DFT results

crystal, space group, system, method, remark, result
Rh2Al5, P63/mmc, -, revPBE, -, density of states within about 0.4 eV of the Fermi energy 0.172 states/eV per atom
WMoN2, P63/mmc, -, AM05, -, density of states within about 0.4 eV of the Fermi energy 0.418 states/eV per atom
HfZr₂N₃, P3̄m1, -, DFT (PBE), -, density of states within about 0.4 eV of the Fermi energy 0.316 states/eV per atom; arithmetic mean of the Voigt and Reuss shear moduli 155.4 GPa; aggregate Young's modulus Y (VRH) 387.1 GPa; C11 451.5 GPa; C12 139.4 GPa; C13 170.0 GPa
In₂PSb, R3m, "cadmium on the indium site (next to 1 P and 3 Sb), Cd doping level: 12.5%", DFT (PBE), -, density of states within about 0.4 eV of the Fermi energy 0.178 states/eV per atom
AuSb₂, Pa3̄, -, DFT-LDA, -, density of states within about 0.4 eV of the Fermi energy 0.422 states/eV per atom
Sn₄Si₄C₅Ge₃, Pm, -, r2SCAN meta-GGA, -, density of states within about 0.4 eV of the Fermi energy 0.118 states/eV per atom
GaAs, P3̄m1, "neutral arsenic monovacancy, cell size N_atoms = 36", rev-vdW-DF2, -, density of states within about 0.4 eV of the Fermi energy 0.443 states/eV per atom
Al₄HfZrC₅, R3m, "neutral carbon monovacancy (site 1 of 5), cell size N_atoms = 33", DFT (PBEsol), -, density of states within about 0.4 eV of the Fermi energy 0.156 states/eV per atom
InGa3N3As, Cm, -, DFT (PBEsol), -, density of states within about 0.4 eV of the Fermi energy 0.145 states/eV per atom
Hf2CN, P-3m1, "neutral C-on-N antisite, 36-atom cell", DFT (PBE), -, density of states within about 0.4 eV of the Fermi energy 0.299 states/eV per atom
Mn₆FeCu, Pm3̄, -, r2SCAN meta-GGA, doubtful, density of states within about 0.4 eV of the Fermi energy 1.397 states/eV per atom
Ti₂NbAl₉, C2/m, "neutral antisite niobium on the titanium sublattice, cell size N_atoms = 36", DFT (PBE), -, density of states within about 0.4 eV of the Fermi energy 0.328 states/eV per atom